DFT results

Formula & Space group & Method & Formation energy [eV/atom] & expt. \\
\hline
Ti2TaOs2Ag2 & I4/mmm & DFT-r2SCAN & -0.3 & - \\
Ba5Tl3O & P4/nmm & DFT-r2SCAN & -0.9 & - \\
BiMg$_3$I$_3$ & I4$_1$32 & r²SCAN+rVV10 & -0.8 & - \\
Pt$_5$Cd$_3$ & Pmmm & DFT-r2SCAN & -0.3 & - \\
Bi2Se3 & P63mc & rev-vdW-DF2 & -0.4 & Bi2Se3 (R-3m): formation enthalpy = -140.2 kJ/mol, or -0.2906 eV/atom \\
Co8Ir15Zn9 & P-6m2 & DFT-r2SCAN & -0.1 & - \\
spinel magnesium scandium selenide & - & DFT-r2SCAN & -1.8 & - \\
ferberite (FeWO4) & P2/c & DFT-r2SCAN & -2.0 & formation enthalpy = -1155 kJ/mol (298 K) \\